According to r2SCAN meta-GGA, RuIrGaGe (F-43m) has an ε″ (interband, 0.5 eV) of 85, an ε″ (interband, 0.75 eV) of 38, an ε″ (interband, 1 eV) of 25, an ε″ (interband, 1.25 eV) of 23, an ε″ (interband, 1.5 eV) of 19 and an ε″ (interband, 2 eV) of 16.

At the r2SCAN meta-GGA level, Ca2Ag9In (R-3m) shows an ε″ (interband, 0.5 eV) of 136, an ε″ (interband, 0.75 eV) of 82, an ε″ (interband, 1 eV) of 45, an ε″ (interband, 1.25 eV) of 26, an ε″ (interband, 1.5 eV) of 18 and an ε″ (interband, 2 eV) of 8.1.

According to r2SCAN meta-GGA, TiCoAl (Pnma) has an ε″ (interband, 0.5 eV) of 62, an ε″ (interband, 0.75 eV) of 52, an ε″ (interband, 1 eV) of 41, an ε″ (interband, 1.25 eV) of 35, an ε″ (interband, 1.5 eV) of 37 and an ε″ (interband, 2 eV) of 28.

According to r2SCAN meta-GGA, CaScNi2P2 (P-3m1) has an ε″ (interband, 0.5 eV) of 37, an ε″ (interband, 0.75 eV) of 37, an ε″ (interband, 1 eV) of 25, an ε″ (interband, 1.25 eV) of 13, an ε″ (interband, 1.5 eV) of 12 and an ε″ (interband, 2 eV) of 9.2.

At the r2SCAN+rVV10 level, monoclinic CuMo₆Se₆ (C2/m, #12) shows an ε″ (interband, 0.5 eV) of 7.2, an ε″ (interband, 0.75 eV) of 4.4, an ε″ (interband, 1 eV) of 2.7, an ε″ (interband, 1.25 eV) of 4.0, an ε″ (interband, 1.5 eV) of 5.9 and an ε″ (interband, 2 eV) of 9.0.

At the r2SCAN meta-GGA level, BaIrAuGa2 (P4/mmm) shows an ε″ (interband, 0.5 eV) of 1.8, an ε″ (interband, 0.75 eV) of 1.5, an ε″ (interband, 1 eV) of 1.7, an ε″ (interband, 1.25 eV) of 2.9, an ε″ (interband, 1.5 eV) of 5.7 and an ε″ (interband, 2 eV) of 11.

At the r2SCAN meta-GGA level, orthorhombic CaAu₂In₃ (Pmc2₁, #26) shows an ε″ (interband, 3 eV) of 11 and an ε″ (interband, 5 eV) of 3.3.

At the r2SCAN meta-GGA level, tetragonal Na₂Sc₂Sb₂O (I4/mmm, #139) shows an ε″ (interband, 3 eV) of 10 and an ε″ (interband, 5 eV) of 6.1.

At the r2SCAN meta-GGA level, tetragonal La₂RuAg (P4/mmm, #123) shows an ε″ (interband, 3 eV) of 15 and an ε″ (interband, 5 eV) of 6.2.

At the r2SCAN+rVV10 level, BaSr2BiN (P4/mmm) shows an ε″ (interband, 3 eV) of 8.4 and an ε″ (interband, 5 eV) of 5.0.

According to r2SCAN meta-GGA, tetragonal Mg₂TaAl₅ (I4/mmm, #139) has an ε″ (interband, 3 eV) of 25 and an ε″ (interband, 5 eV) of 6.6.

At the r2SCAN meta-GGA level, trigonal Ti₃NbAl₂ (P3̄m1, #164) shows an ε″ (interband, 0.5 eV) of 52, an ε″ (interband, 0.75 eV) of 42, an ε″ (interband, 1 eV) of 32, an ε″ (interband, 1.25 eV) of 28, an ε″ (interband, 1.5 eV) of 24 and an ε″ (interband, 2 eV) of 25.

At the r2SCAN meta-GGA level, rhombohedral La₄MgGa₂ (R3̄m, #166) shows an ε″ (interband, 3 eV) of 12 and an ε″ (interband, 5 eV) of 5.5.

According to r2SCAN meta-GGA, Ba2Au3GaGe4 (P-4m2) has an ε″ (interband, 3 eV) of 13 and an ε″ (interband, 5 eV) of 6.5.

At the r2SCAN meta-GGA level, orthorhombic Ag₄Zn₈In (Pmm2, #25) shows an ε″ (interband, 3 eV) of 11 and an ε″ (interband, 5 eV) of 2.6.

According to r2SCAN meta-GGA, Sc6Pt2In (Immm) has an ε″ (interband, 0.5 eV) of 54, an ε″ (interband, 0.75 eV) of 38, an ε″ (interband, 1 eV) of 39, an ε″ (interband, 1.25 eV) of 34, an ε″ (interband, 1.5 eV) of 27 and an ε″ (interband, 2 eV) of 16.

According to r2SCAN+rVV10, tetragonal Sr₂CaGaO (P4/mmm, #123) has an ε″ (interband, 3 eV) of 8.8 and an ε″ (interband, 5 eV) of 3.1.

At the r2SCAN meta-GGA level, rhombohedral Sr₃LaAl₈ (R3m, #160) shows an ε″ (interband, 0.5 eV) of 103, an ε″ (interband, 0.75 eV) of 56, an ε″ (interband, 1 eV) of 28, an ε″ (interband, 1.25 eV) of 27, an ε″ (interband, 1.5 eV) of 27 and an ε″ (interband, 2 eV) of 19.

At the r2SCAN meta-GGA level, hexagonal CaAgIn (P6̄2m, #189) shows an ε″ (interband, 0.5 eV) of 51, an ε″ (interband, 0.75 eV) of 57, an ε″ (interband, 1 eV) of 30, an ε″ (interband, 1.25 eV) of 24, an ε″ (interband, 1.5 eV) of 20 and an ε″ (interband, 2 eV) of 13.

According to r2SCAN meta-GGA, tetragonal YbMo₂Al₄ (I4/mmm, #139) has an ε″ (interband, 3 eV) of 13 and an ε″ (interband, 5 eV) of 14.

According to r2SCAN meta-GGA, orthorhombic YRhGe₃ (Pmn2₁, #31) has an ε″ (interband, 0.5 eV) of 63, an ε″ (interband, 0.75 eV) of 53, an ε″ (interband, 1 eV) of 41, an ε″ (interband, 1.25 eV) of 36, an ε″ (interband, 1.5 eV) of 26 and an ε″ (interband, 2 eV) of 23.

At the r2SCAN meta-GGA level, LaNi2PtB (Imma) shows an ε″ (interband, 0.5 eV) of 51, an ε″ (interband, 0.75 eV) of 50, an ε″ (interband, 1 eV) of 40, an ε″ (interband, 1.25 eV) of 31, an ε″ (interband, 1.5 eV) of 30 and an ε″ (interband, 2 eV) of 20.

At the r2SCAN meta-GGA level, cubic Ca₄Pt₇Ge₆ (Im3̄m, #229) shows an ε″ (interband, 3 eV) of 9.2 and an ε″ (interband, 5 eV) of 6.7.

According to r2SCAN+rVV10, In2Ga3Bi2 (C2/m) has an ε″ (interband, 0.5 eV) of 151, an ε″ (interband, 0.75 eV) of 88, an ε″ (interband, 1 eV) of 69, an ε″ (interband, 1.25 eV) of 54, an ε″ (interband, 1.5 eV) of 40 and an ε″ (interband, 2 eV) of 24.

According to r2SCAN meta-GGA, cubic CaMgInGa (F4̄3m, #216) has an ε″ (interband, 0.5 eV) of 227, an ε″ (interband, 0.75 eV) of 54, an ε″ (interband, 1 eV) of 33, an ε″ (interband, 1.25 eV) of 28, an ε″ (interband, 1.5 eV) of 18 and an ε″ (interband, 2 eV) of 7.5.

At the r2SCAN meta-GGA level, cubic SrYPd₄ (F4̄3m, #216) shows an ε″ (interband, 0.5 eV) of 31, an ε″ (interband, 0.75 eV) of 40, an ε″ (interband, 1 eV) of 44, an ε″ (interband, 1.25 eV) of 22, an ε″ (interband, 1.5 eV) of 30 and an ε″ (interband, 2 eV) of 15.

According to r2SCAN meta-GGA, tetragonal MgRhAu₂ (I4/mmm, #139) has an ε″ (interband, 3 eV) of 12 and an ε″ (interband, 5 eV) of 5.0.

According to r2SCAN meta-GGA, cubic CuNi₅S₈ (F4̄3m, #216) has an ε″ (interband, 3 eV) of 9.4 and an ε″ (interband, 5 eV) of 3.8.

According to r2SCAN meta-GGA, orthorhombic Pt₃In₂Sn (Cmcm, #63) has an ε″ (interband, 3 eV) of 11 and an ε″ (interband, 5 eV) of 8.0.

According to r2SCAN meta-GGA, cubic ScFe₅ (F4̄3m, #216) has an ε″ (interband, 0.5 eV) of 41, an ε″ (interband, 0.75 eV) of 58, an ε″ (interband, 1 eV) of 47, an ε″ (interband, 1.25 eV) of 32, an ε″ (interband, 1.5 eV) of 33 and an ε″ (interband, 2 eV) of 28.

At the r2SCAN+rVV10 level, La2PS (P4/mmm) shows an ε″ (interband, 3 eV) of 5.0 and an ε″ (interband, 5 eV) of 5.7.

At the r2SCAN meta-GGA level, alpha-ZrSb₂ shows an ε″ (interband, 0.5 eV) of 42, an ε″ (interband, 0.75 eV) of 39, an ε″ (interband, 1 eV) of 37, an ε″ (interband, 1.25 eV) of 33, an ε″ (interband, 1.5 eV) of 25 and an ε″ (interband, 2 eV) of 23.